Simulation summary

The reaction HfCp2Cl2 → Hf(C5H5)2Cl* + Cl* (HfCp2Cl2 = dichlorobis(cyclopentadienyl)hafnium) on clean Ru(0001) (1.01 nm² of surface per supercell) was studied in r2SCAN+rVV10 (remark: not checked against measurements; other bonds change too), where its reaction energy (from the separated reactants to the adsorbed products) equals -2.69 eV.
Within rev-vdW-DF2//r2SCAN+rVV10, the reaction MoOCl4 → MoOCl4* (between the inhibitors) at a full inhibitor layer of butanethiol (bound by BuSH → C4H9S* + ½ H2; 5.9 per nm²) on clean Mo(110) (1.54 nm² of surface per supercell) (remark: not checked against measurements; the inhibitors move aside, over an unknown barrier) is found to have a reaction energy (from the separated reactants to the adsorbed products) of -1.66 eV.